Calculated properties

We ran transition-state theory on RPBE//r²SCAN+rVV10 on the reaction O-Sn(NMe2)3* + H2O → O-Sn(NMe2)2(OH)* + HNMe2 (co-reactant's ligand exchange; following O-H* + Sn(NMe2)4 → O-Sn(NMe2)3* + HNMe2; the grafted Sn is bonded to one O of the surface) on hydroxylated α-cristobalite SiO2(101) with 4.9 single silanols per nm² (periodic surface cell, 1.63 nm²) (remark: r2SCAN+rVV10 missed its lab check on barriers; a barrierless path may exist; a lower path may exist; the products lie above the transition state) and found that its log10 r (r in s⁻¹ per free site), from the gas phase at 1 Torr and 200 °C is -0.3, its log10 r (r in s⁻¹ per free site), from the gas phase at 1 Torr and 300 °C is -0.1, its log10 r (r in s⁻¹ per free site), from the gas phase at 1 Torr and 400 °C is 0.1, its common logarithm of the rate constant in s⁻¹ for the adsorbed reactant to cross the barrier at 100 °C is 6.2, its common logarithm of the rate constant in s⁻¹ for the adsorbed reactant to cross the barrier at 200 °C is 7.4 and its common logarithm of the rate constant in s⁻¹ for the adsorbed reactant to cross the barrier at 300 °C is 8.1.